First-principles data

When Cu₂STe (I4̄2d, #122) is calculated with DFT (PBEsol), the energy of formation is -0.11 eV/atom.
We ran r2SCAN meta-GGA on Y₃Au₂Ag₃ intermetallic (P6̄2m, #189) and found that its density of states within about 0.2 eV of the Fermi level is 0.549 states/eV per atom.
When a neutral selenium-on-tellurium antisite defect in K₂Li₂SeTe (P4mm, #99) (48 atoms per supercell) is calculated with HSE06 hybrid DFT, the mean outward shift of the defect site's first shell of neighbours is -0.104 Å and the largest shift of a host atom is 0.105 Å.
When As substituting for S (site 2 of 3) in HfSn2S3Se3 (P3m1) (1 in 12) is calculated with r2SCAN+D3(BJ), the lattice constant a is 3.722 Å, the lattice constant c is 18.36 Å, the mean distance from the doped site to its 3 nearest neighbours is 2.700 Å and the change in volume per atom is 0.602 %.
When a neutral Ba vacancy in Ba2Ti5O9 (P4/mmm) (32-atom cell) is calculated with HSE12s, the density of states within about 0.4 eV of the Fermi level is 0.229 states/eV per atom.
We ran HISS on the (110) surface of V3W5 (P4/mmm) (8.7 Å film) (remark: doubtful: it includes the strain energy of another functional's geometry) and found that its surface energy is 3.68 J/m2.
We ran HSE06 hybrid DFT on a neutral Hf vacancy in HfTi2AlN (Cmcm) (30-atom cell, from the pure elements) (remark: doubtful: it includes the strain energy of another functional's geometry) and found that its defect formation energy is 3.97 eV.
We ran optB86b-vdW on Cu₆BiAsS₈ (F4̄3m, #216) and found that its density of states within about 0.4 eV of the Fermi level is 0.512 states/eV per atom.
When a (0 1 0) slab of HPbOI (Pnma, #62) (film thickness 8.3 Å) is calculated with r2SCAN meta-GGA, the surface energy is 0.25 J/m2.
We ran DFT (PBEsol) on a neutral palladium vacancy defect in RhPd₂In₄ intermetallic (I4/mmm, #139) (28 atoms per supercell) and found that its density of states within about 0.4 eV of the Fermi level is 0.495 states/eV per atom.
We ran LAK on Ru₆NiAl₇ intermetallic (R3̄, #148) and found that its density of states within about 0.4 eV of the Fermi level is 0.620 states/eV per atom.
We ran DFT-LDA on a (1 0 0) slab of FeGaAl intermetallic (I4mm, #107) (film thickness 12.1 Å) and found that its net moment is 0.14 μB/atom.
We ran HSE06 hybrid DFT on titanium-site indium (next to 10 Pd and 4 Ti) in Ti₃Pd₅ intermetallic (P4/mmm, #123) (site fraction 1/12) and found that its density of states within about 0.4 eV of the Fermi level is 0.518 states/eV per atom.
When a (0 1 0) slab of thallium copper titanium telluride TlCuTiTe₃ (P2₁/m, #11) (film thickness 3.9 Å) is calculated with HSE06 hybrid DFT, the electron affinity is 4.05 eV.
When the molybdenum cobalt nickel silicide Mo₃CoNi₂Si₃ (Imm2, #44) is calculated with DFT (PBEsol), the density of states within about 0.2 eV of the Fermi level is 0.856 states/eV per atom, the shear modulus (Hill average) is 59.00 GPa, the Young's modulus (Hill average) is 161.5 GPa, the Poisson's ratio (Hill average) is 0.369, the longitudinal speed of sound in a polycrystal is 6.286 km/s and the transverse speed of sound in a polycrystal is 2.867 km/s.
When a (0 0 1) slab of Mg₅Rh₄Ga₂ intermetallic (P1̄, #2) (film thickness 7.5 Å) is calculated with HSE06 hybrid DFT, the calculated band gap is 0.00 eV.
When a (1 1 0) slab of MnPdGa₂ intermetallic (P4/mmm, #123) (film thickness 5.9 Å) is calculated with HSE06 hybrid DFT, the density of states within about 0.2 eV of the Fermi level is 0.340 states/eV per atom, the spin polarisation near the Fermi level is -21.68 % and the largest spin moment on one atom is 4.113 μB.
When the (100) surface of CaTaIr (P4/nmm) (4.5 Å film) is calculated with DFT (PBEsol), the surface energy is 1.54 J/m2.
We ran HSE12s on the (100) surface of Y2Ni2Ga (Immm) (6.2 Å film) and found that its calculated band gap is 0.00 eV.
When the (001) surface of Al5Se8 (F-43m) (15.6 Å film) is calculated with TM, the density of states within about 0.2 eV of the Fermi level is 0.334 states/eV per atom.
We ran sX-LDA on a neutral palladium interstitial in palladium gold tin antimonide Pd₃AuSn₂Sb₆ (R3̄, #148) (24 atoms per supercell) and found that its density of states within about 0.4 eV of the Fermi level is 0.388 states/eV per atom.
We ran r2SCAN meta-GGA on Cd substituting for Au in MnPd9Au2 (P4/mmm) (1 in 8) and found that its lattice constant a is 3.941 Å, its lattice constant c is 11.85 Å, its mean distance from the doped site to its 12 nearest neighbours is 2.809 Å and its change in volume per atom is 0.147 %.
When InAl₂P₂Sb (I4̄m2, #119) is calculated with PET-OMAD-S (machine-learned potential), the elastic constant C44 is 41.90 GPa, the Poisson's ratio (Hill average) is 0.292, the Vickers hardness (empirical estimate) is 4.748 GPa, the longitudinal speed of sound in a polycrystal is 5.205 km/s, the transverse speed of sound in a polycrystal is 2.823 km/s and the elastic Debye temperature is 321.9 K.
When a sheet of gallium selenide GaSe₂ (P1̄, #2) (number of layers: 4) is calculated with rVV10, the ionization energy is 4.91 eV.
When the hafnium nickel silicide Hf₂Ni₂Si₃ (P2₁/m, #11) is calculated with HSE06 hybrid DFT, the density of states within about 0.4 eV of the Fermi level is 0.270 states/eV per atom.
We ran r2SCAN meta-GGA on a (0 1 0) slab of Pd₅Sn intermetallic (Cmmm, #65) (film thickness 11.4 Å) and found that its density of states within about 0.2 eV of the Fermi level is 0.818 states/eV per atom.
We ran r2SCAN-L on a neutral calcium vacancy defect in CaPdNiAl₅ intermetallic (Imm2, #44) (32 atoms per supercell) and found that its density of states within about 0.4 eV of the Fermi level is 0.395 states/eV per atom.
When a (1 1 0) slab of Ti₂GeO₆ (C2/c, #15) (film thickness 7.7 Å) is calculated with DFT (PBEsol), the surface energy is 0.22 J/m2.
When a neutral indium vacancy defect (next to 6 In, 7 La and 1 Y) in La₅YIn₆ intermetallic (C2/m, #12) (relative to the pure elements, supercell of 24 atoms) is calculated with optPBE-vdW (remark: doubtful: it includes the strain energy of another functional's geometry), the defect formation energy is 1.50 eV.
We ran MACE-MPA-0 (machine-learned potential) on PtNiAl₂ intermetallic (Fm3̄m, #225) and found that its energy of formation is -0.81 eV/atom.
When Ag₃PSe₄ (Pmn2₁, #31) is calculated with HISS, the calculated widest gap near the Fermi level is 1.816 eV and the calculated gap between filled and empty levels is 1.816 eV.
When the zirconium titanium nickel germanide Zr₃TiNi₄Ge₄ (P4̄3m, #215) is calculated with r2SCAN+rVV10, the hole mass (harmonic mean over directions) is 0.600 m_e and the energy of mixing from TiNiGe and ZrNiGe in the F-43m structure is 14.60 meV/atom.